DFT results

According to RPBE, S bound to a monovacancy in cubic cobalt (Fm-3m) (ferromagnetic, S next to 12 Co) has a d_min(S-Co) of 2.55 Å and a S–vacancy distance (vacancy on the nearest ideal Co site) of 0.00 Å.